Calculated properties

Q: What does r2SCAN give for K2AuP in Cmcm?
A: The net magnetic moment μ is 0.0 Bohr magnetons per atom.

Q: What does DD-r²SCANH with spin-orbit coupling give for PbSiN2 in Pna2_1?
A: The DD-r2SCANH minimum direct gap minus fundamental gap is 0.25 eV.

Task: estimate the HSE06 result for Mo2Ag6O7ClF3 in P3m1.
Answer: calculated bandgap energy 3.1 eV

Q: What does G0W0@r²SCAN give for LiAgPdI6 (lithium silver palladium iodide) in P312 (start: r²SCAN)?
A: The smallest vertical quasi-particle gap at the G₀W₀ level with an r²SCAN reference is 0.95 eV.

Task: estimate the r²SCAN+rVV10 result for AuI2 in P21/c.
Answer: density ρ 7.62 g/cm^3, cohesive energy 2.25 eV per atom and DOS(EF) 0.475 per eV per atom

Q: What does r2SCAN give for Hf2Co3Ni3Si4 (hafnium cobalt nickel silicide) in P6/mmm (remark: the magnetic order is undecided)?
A: The site magnetic moment (max.) is 0.07 μB, the magnetization is 0.02 T, the unsigned degree of spin polarisation at EF is 12 % and the energetic preference for ferromagnetism over the lowest-lying alternative ordering is 0.0 meV per magnetic atom.

Q: What does r²SCAN+rVV10 give for BiBa2At in P6_3/mmc?
A: The volume per atom is 48 Å³ per atom.

Task: estimate the r²SCAN+U+rVV10 result for spinel cobalt orthotitanate in Fd-3m (element: Co).
Answer: main component Vzz of the cobalt EFG tensor 10.48 10²¹ V/m², EFG asymmetry parameter η at Co 0.04, CQ(⁵⁹Co) 106.48 MHz and highest ⁵⁹Co nuclear quadrupole resonance (NQR) frequency 22.81 MHz